Crystal & Symmetry & System & Functional & Result & observed \\
\hline
tetragonal zirconium oxysulfide & P4/nmm, no. 129 & under uniaxial strain of +1% in the [110] direction & r2SCAN & harmonic average of the effective mass of holes over crystal directions 0.485 mₑ; E_strain 1.052 meV per atom; uniaxial stress (tension positive) 2.521 GPa & - \\
Li2In2SeS3 & C2 & - & PBEsol & electron band mass 0.26 mₑ & - \\
ZnMg6O7 & C2/m, no. 12 & - & PBEsol & a 9.892 Å; lattice parameter b 2.985 Å; cell parameter along the c axis 8.948 Å; density 4.083 g cm⁻³; average nearest-neighbour interatomic distance 2.101 Å; β angle of the conventional unit cell 95.75 degrees & - \\
orthorhombic tin selenide & Pnma, no. 62 & (100) plane strained biaxially by +2.4%, remaining dimensions unchanged & rev-vdW-DF2 & harmonic average of the effective mass of holes over crystal directions 0.323 mₑ; E_strain 7.795 meV per atom; mean in-plane stress (negative in compression) 1.814 GPa & unstrained SnSe (orthorhombic, distorted NaCl, Pnma): hole mass = 0.15 m_e \\